{"compound": "Lu2Sn2O7", "space_group": "Fd-3m", "system": "temperature: 300", "method": "Boltzmann equation in r²SCAN", "mean lattice thermal conductivity in r2SCAN at 300 K [W/(m K)]": 2.25, "lattice thermal conductivity in its worst direction at 300 K by the Boltzmann equation in r2SCAN [W/(m K)]": 2.25, "ratio of the best direction's lattice thermal conductivity to the worst's at 300 K by the Boltzmann equation in r2SCAN": 1.00, "mean width of the phonons, as a share of their frequency, in r2SCAN at 300 K [%]": 5.2, "share of the lattice thermal conductivity that is tunnelling between modes at 300 K by the Boltzmann equation in r2SCAN [%]": 26}
{"compound": "TiSnO4", "space_group": "Cmm2", "system": "temperature: 300", "method": "Boltzmann equation in r²SCAN", "mean lattice thermal conductivity in r2SCAN at 300 K [W/(m K)]": 13.6}